DFT results

gaseous Cu(OH)(Me-amd), name: (N,N'-dimethylacetamidinato)(hydroxo)copper | ωB97M-V//ωB97X-D3(BJ) | N 2p weight in the excess-electron MO of the rearranged anion 59 % | Cu 3d weight in the excess-electron MO of the rearranged anion 29 % | H 1s weight in the excess-electron MO of the rearranged anion 7 % | O 2p weight in the excess-electron MO of the rearranged anion 5 % | √⟨r²⟩ for the orbital holding the added electron in the rearranged anion 2.0 Å